Pt at the Σ19 (116)[1-10] STGB in bcc Mo (one solute per 0.61 nm² of boundary area) was studied in r2SCAN meta-GGA (remark: this method missed its lab check), where its segregation energy from a substitutional site in bulk Mo (negative if bound) (most stable site) equals -1.62 eV.